Computed values

At the PBE level, Sr6N2BiP in Fm-3m shows a lowest optical phonon frequency at Γ (imaginary shown as negative) of -43.62 1/cm. According to PET-MAD-S 1.6+D3(BJ) (machine-learned potential), Al4PAs2Sb in Cm, No. 8 has a lowest optical phonon frequency at Γ (imaginary shown as negative) of 64.25 1/cm. At the PBEsol level, Na3Cl2Br in I4/mmm, No. 139 (biaxial ε_∥ = +2%, (110) plane) shows a lowest optical phonon frequency at Γ (imaginary shown as negative) of 57.40 1/cm, a mean electronic dielectric constant ε_∞ of 2.660 and a long-wavelength index of refraction (isotropic average) of 1.631. According to Buckingham (force field), anatase TiO2 in I41/amd (+1% uniaxial strain along [110]) has a lowest optical phonon frequency at Γ (imaginary shown as negative) of 219.7 1/cm. At the PBEsol level, spinel MgGa2O4 in Fd-3m shows a lowest optical phonon frequency at Γ (imaginary shown as negative) of 132.5 1/cm, a mean electronic dielectric constant ε_∞ of 3.678, a long-wavelength index of refraction (isotropic average) of 1.918 and a signed birefringence (n_ε − n_ω) of 0.000. In experiments on it, the refractive index is 1.869 (spinel, single crystal, at 800 nm, ellipsometry). According to SevenNet-l3i5+D3(BJ) (machine-learned potential), wurtzite cadmium monosulfide in P63mc, No. 186 ((10-10) biaxial strain, ε_∥ = +2%, ε_⊥ = 0) has a lowest optical phonon frequency at Γ (imaginary shown as negative) of 39.14 1/cm. According to PET-OMat-S (machine-learned potential), LaPdCu4 in R3m has a lowest optical phonon frequency at Γ (imaginary shown as negative) of 78.57 1/cm. According to PET-OMat-S (machine-learned potential), Ti2Co2GeSi in P-6, No. 174 has a lowest optical phonon frequency at Γ (imaginary shown as negative) of 53.96 1/cm. At the MACE-MPA-0 (machine-learned potential) level, KRbAu2 in Fm-3m, No. 225 (biaxial ε_∥ = -1.6%, (001) plane) shows a lowest optical phonon frequency at Γ (imaginary shown as negative) of 23.65 1/cm. At the PET-OMat-S (machine-learned potential) level, TiTaMo in Imma shows a lowest optical phonon frequency at Γ (imaginary shown as negative) of 130.9 1/cm. According to PET-MAD-S 1.6 (machine-learned potential), Al2SeS in Pmn21, No. 31 has a lowest optical phonon frequency at Γ (imaginary shown as negative) of 67.08 1/cm. At the PBEsol level, yttrium orthoniobate in P2/c, No. 13 (biaxial ε_∥ = -1%, (010) plane) shows a lowest optical phonon frequency at Γ (imaginary shown as negative) of 144.2 1/cm, a mean electronic dielectric constant ε_∞ of 4.992 and a long-wavelength index of refraction (isotropic average) of 2.234.